Ba3HfS5 (No. 140); r2SCAN+rVV10; nearest neighbours (Hf–S): 2.35 Å; nearest neighbours (Ba–S): 3.07 Å
Zr2CoP (No. 38); r²SCAN; shear modulus: 85.4 GPa; Young's modulus: 215 GPa; Poisson ratio: 0.26; density: 6.73 g/cm³; hydrostatic bulk modulus: 148 GPa; universal anisotropy index: 0.50
NbAu2 (No. 191); r²SCAN; electrons per atom (filled shells, Nb 4d): 4.4; band centre from the Fermi level (filled shells, Nb 4d): -2.53 eV; electrons per atom (filled shells, Au 5d): 9.6; band centre from the Fermi level (filled shells, Au 5d): -5.40 eV
Ba3Pd2Al9 (No. 71); r²SCAN; shear modulus: 37.8 GPa; Young's modulus: 92.0 GPa; Poisson ratio: 0.22; density: 4.32 g/cm³; hydrostatic bulk modulus: 51.6 GPa; universal anisotropy index: 0.52
KNpPuBr6 (P-31c); r2SCAN+U; net magnetic moment: 1.11 μB per atom
MgZn2BeO4 (No. 121); r²SCAN; field gradient Vzz (O): -3.10 ×10²¹ V/m²; field gradient's asymmetry (O): 0.16; quadrupole coupling size (O): 1.92 MHz; highest NQR line (O): 0.572 MHz
Mg2Pd3 (No. 123); r²SCAN; mean interband ε2 from 800 to 2500 nm: 28
BaCaV2O7 (No. 62); r2SCAN shifted to the HSE06 gap; refractive index at long wavelengths: 1.93; electronic permittivity: 3.73; refractive index at 589 nm: 1.98; birefringence at long wavelengths: 0.013; birefringence at 589 nm: 0.013; Abbe number: 29
SrCu6As2 (No. 123); r²SCAN; formation energy: -0.31 eV per atom
BiCdF6 (P-31c); r²SCAN; formation energy: -2.26 eV per atom
SmDy2YN4 (No. 10); r²SCAN; volume: 15.0 Å³ per atom
C20H16Br2 (No. 2); r2SCAN+rVV10; shear modulus: 4.8 GPa; Young's modulus: 12.6 GPa; Poisson ratio: 0.32; density: 1.79 g/cm³; hydrostatic bulk modulus: 11.3 GPa; universal anisotropy index: 4.6
Ra2Yb(BO3)2 (C2/m); r²SCAN; volume: 14.7 Å³ per atom
WMo (No. 67); r²SCAN; mean Bader charge (W): -0.05 e; mean Bader charge (Mo): 0.05 e
Ti3NbMn8 (No. 156); r²SCAN; states at the Fermi level per eV per atom of its element (Ti 3d): 0.58; states at the Fermi level per eV per atom of its element (Nb 4d): 0.72; states at the Fermi level per eV per atom of its element (Mn 3d): 0.34
BaB2S4 (No. 9); r²SCAN; shear modulus: 17.5 GPa; Young's modulus: 44.4 GPa; Poisson ratio: 0.27; density: 3.15 g/cm³; hydrostatic bulk modulus: 27.5 GPa; universal anisotropy index: 1.9
InCrTaO6 (No. 102); r2SCAN+U; magnetisation: 0.23 T
ScZr4Cu (No. 123); r²SCAN; mean Bader charge (Sc): 0.98 e; mean Bader charge (Zr): 0.15 e; mean Bader charge (Cu): -1.29 e
Rb3Pu(AsO4)2 (No. 12); r2SCAN shifted to the HSE06 gap; onset of direct absorption at 1 per μm: 4.56 eV; computed onset above band gap: 1.24 eV; onset of direct absorption at 10 per μm: 5.84 eV; direct absorption at 589 nm: 0.00 per μm; efficiency of an ideal solar cell 0.5 μm thick by direct absorption: 0.2 %
Sc3IrO7 (No. 20); r²SCAN (remark: elastically unstable); elastic constant (C44): 82.2 GPa; elastic constant (C55): 98.1 GPa; elastic constant (C66): -5.9 GPa
SbSeF (P3m1); r2SCAN + spin-orbit coupling; valence spin splitting: 94 meV; conduction spin splitting: 21 meV; conduction spin splitting coefficient α: 0.62 eV Å
TiVW2 (No. 71); r²SCAN; permittivity at 633 nm (ε1): -0.31; permittivity at 633 nm (ε2): 22
Ni5Zn (No. 65); r²SCAN; states at the Fermi level: 0.96 per eV per atom
Cs3Y3ThTe8 (No. 166); r2SCAN+rVV10; electrons per atom (filled shells, Cs 5p): 6.0; band centre from the valence band top (filled shells, Cs 5p): -8.55 eV; electrons per atom (filled shells, Y 4d): 1.8; electrons per atom (filled shells, Th 6d): 2.4; electrons per atom (filled shells, Th 5f): 0.6; band centre from the valence band top (filled shells, Th 5f): -0.89 eV
NaAgF4 (No. 140); r²SCAN; electron mass (in the ab plane): 6.6 m_e; electron mass (along c): 1.6 m_e
Ba3Sb2P (No. 189); r2SCAN+rVV10; shear modulus: 16.7 GPa; Young's modulus: 43.1 GPa; Poisson ratio: 0.29; density: 4.84 g/cm³; hydrostatic bulk modulus: 34.1 GPa; universal anisotropy index: 0.28
Rb2PtBrCl3 (No. 38); r2SCAN+rVV10; bulk over shear modulus: 1.69; longitudinal sound speed: 2.58 km/s; transverse sound speed: 1.48 km/s; mean sound speed: 1.65 km/s; Debye temperature: 154 K; minimum lattice thermal conductivity: 0.30 W/(m K)
Sc3Rh4P4 (No. 71); r²SCAN; shear modulus: 87.5 GPa; Young's modulus: 226 GPa; Poisson ratio: 0.29; density: 6.78 g/cm³; hydrostatic bulk modulus: 179 GPa; universal anisotropy index: 0.09
Y2Ni6SiB (No. 166); r²SCAN; colour CIELAB (L*): 78; colour CIELAB (a*): 4; colour CIELAB (b*): 4; colour CIELAB (C*): 6
Y3Mg3PdAu2 (No. 189); r²SCAN; formation energy: -0.72 eV per atom
CsKHgCl4 (No. 11); r2SCAN+rVV10; volume: 32.6 Å³ per atom
RhBr3 (No. 12); r2SCAN+rVV10; bulk over shear modulus: 1.86; longitudinal sound speed: 2.83 km/s; transverse sound speed: 1.58 km/s; mean sound speed: 1.76 km/s; Debye temperature: 177 K; minimum lattice thermal conductivity: 0.38 W/(m K)